Computed values

| Compound | Space group | Functional | Bulk modulus B0 [GPa] | experimental value |
|---|---|---|---|---|
| hexagonal Sc₂(CN₂)₃ | P6₃/mcm | r2SCAN meta-GGA | 42 | - |
| orthorhombic MoZn | Amm2 | r2SCAN+rVV10 | 165 | - |
| Be3B13N15 | R3m | r2SCAN meta-GGA | 326 | - |
| cubic ScNi₄Zn | F4̄3m | r2SCAN meta-GGA | 168 | - |
| orthorhombic Li₂ZnSiS₄ | Pmn2₁ | r2SCAN+rVV10 | 51 | - |
| monoclinic BiPtTe | P2₁/m | r2SCAN+D4 | 52 | - |
| triclinic Ca₂Co₃O₈ | P1̄ | r2SCAN+U | 148 | - |
| tetragonal GeO₂ | - | r2SCAN+rVV10 | 259 | bulk modulus = 257.6 GPa (rutile structure, 298 K, adiabatic) |